Computed values

Compound	Space group	Method	Remark	Energy of mixing from SrO and BaO in the Fm-3m structure [meV/atom]
BaSrO2	P4/mmm	rSCAN	doubtful: it includes the strain energy of another functional's geometry	57.96